DFT results

cubic Sc2O3 (space group Ia-3), Cl interstitial, best-case growth conditions for incorporation, μ_Cl = -1.2 eV with the elemental standard state as zero by r²SCAN with HSE06 band edges (remark: a lower state may be missing; not checked against measurements) → energy of formation for net charge +2 with the electron chemical potential at the VBM 2.86 eV, energy of formation for net charge +1 with the electron chemical potential at the VBM 3.47 eV, energy of formation for net charge 0 with the electron chemical potential at the VBM 5.37 eV, energy of formation for net charge -1 with the electron chemical potential at the VBM 7.18 eV, E_form (E_F at midgap) 4.34 eV
reduced-density amorphous InGaZnO4 (ρ = 5.24 g cm⁻³), O atom (neighbours Ga at 1.80 Å (which has 4 O), Zn at 1.92 Å (4 O), In at 2.16 Å (5 O); 3.18 Å from the defect) at an O vacancy holding one H (charge +1; as H on metal; the missing O was bonded to 2 In, 1 Ga and 1 Zn; nearest metals Ga at 1.8 Å, Zn at 2.0 Å, In at 2.5 Å, In at 3.1 Å and In at 3.7 Å) by r²SCAN ΔSCF (remark: not checked against measurements; a learned potential made the glass; without the cell's charged background, about 0.2 eV higher per unit of positive charge) → ΔBE(O 1s) relative to the O mean in the defect-free film -0.87 eV
aqueous [In(C2H4NO2)(OH)(H2O)3]⁺, distorted octahedral, singlet, ligand bound by 1 amine N and 1 carboxyl O; ligand, in any protonation state: glycinate by B3LYP-D4/C-PCM with no outer waters → largest harmonic vibrational wave number ν̃ 3811 cm^-1
second transition state in the aqueous cleavage of the Si-O bond of Si(OPO(OH)2)(OSiH3)2-OSiH3 (a cluster model of SiO2) by water (helped by H3PO4), 3 further explicit waters, etchant at 1 mol/L, associative path; at this point: 2 H transfers by ωB97M-V/SMD//B3LYP-D4 → WBI(Si–O_leaving) 0.69, IAO atomic charge at the Si centre 1.86 e, partial charge on the leaving oxygen from intrinsic atomic orbital analysis -1.00 e
gas-phase reaction [HfH4]2 → 2 HfH4 by ωB97M(2)//PBE0-D3(BJ) (remark: not checked against measurements) → enthalpy of dissociation at 298 K 173.3 kJ mol⁻¹
zincite (ZnO), interstitial He (He_{i}) diffusion, path: the lowest for long-range travel along one line, charge 0 by DFT (PBEsol) (remark: not checked against measurements) → lowest eigenvalue of the saddle-point elastic dipole tensor relative to the orientation-averaged ground state (positive for lattice expansion) -0.8 eV, ΔP_2 (ΔP_1 ≤ ΔP_2 ≤ ΔP_3), principal values of the saddle-point elastic dipole minus the orientation-averaged ground-state dipole, positive = expansive 3.0 eV, largest principal value of the saddle-point elastic dipole tensor relative to the orientationally averaged ground-state dipole tensor (positive for lattice expansion) 3.0 eV
dissociation of adsorbed SiCl3N(CH3)2 into adsorbed N(CH3)2 and SiCl3 on the Si-terminated (112) surface of tetragonal WSi2 by rev-vdW-DF2 (remark: not checked against measurements) → ΔE_r (each adsorbed species calculated separately) -0.92 eV
WO3 (space group P21/c), Ge at the W position by HSE06 hybrid DFT (remark: a further charge may be stable) → most positive thermodynamically stable charge state 3 e
MoO2(NH)Cl2* → MoO2Cl2* + NH* on the Mo/N-terminated β-Mo2N(001) surface by rev-vdW-DF2 → Mo–N distance in the transition state, breaking bond 2.46 angstrom, magnitude of the TS imaginary frequency with the slab atoms held fixed 243 cm^-1, q_Bader(ads) at the TS -1.96 e, ZPE correction to the forward barrier -0.02 eV
adsorbate-free (111) surface of CoSi2 with Si/Co/Si as its top three atomic layers, surface Co atom (bonded to 7 Si, and to O of the adsorbate; 0.5 Å below the adsorbate-free surface's top heavy atom; one of 2 alike) beside intact adsorbed O3, surface concentration Γ = 0.91 nm⁻² by r²SCAN ΔSCF on r²SCAN+rVV10 geometries (remark: its lab check passed, but had no case like this; its calibration, in a metal, may not carry over; at best metastable, as a reacted form is lower) → Co 2p3/2 BE (vs. E_F, one-point calibration to experiment) 778.31 eV
amorphous SiO2 with 4.1×10¹⁴ OH/cm², reaction [CHO2]* + MoO2Cl2 → Cl* + [CHO2]MoO2Cl at a full inhibitor layer of HCOOH (bound by HCOOH + OH* → CHO2* + H2O; 4.1 per nm²), less one molecule per cell,, supercell area of 1.45 nm² by r²SCAN+rVV10 (remark: one patch of a glass that a learned potential made; the slab has a lower form) → reacting Mo-O distance at the transition state 2.25 angstrom, reacting Cl-Si distance at the transition state 2.36 angstrom, reacting Mo-Cl distance at the transition state 2.53 angstrom, reacting O-Si distance at the transition state 1.86 angstrom
slab of Si(110) whose top-layer atoms are each capped with one H, etch step (*Si)(*SiH)2SiH + HF(g) + HF(g) → (*Si)(*SiH)2SiF + HF(g) + H2(g) (HF replacing H, with a second HF as the proton's relay), in-plane cell area of 1.25 nm² by HSE06-D3(BJ)//r²SCAN+rVV10 (remark: r2SCAN+rVV10 missed its lab check on barriers) → E_a (from the adsorbed state) 1.46 eV, saddle-point energy relative to the separated-reactant asymptote 0.99 eV, reverse barrier from the adsorbed products 2.14 eV